DFT results

Task: estimate the hybrid DFT (HSE06) result for Sc2Zr5O13 (space group R3).
Answer: calculated band gap 5.5 eV

Task: estimate the hybrid DFT (HSE06) result for tetragonal Ba4Bi2O (space group I4mm).
Answer: calculated band gap 1.1 eV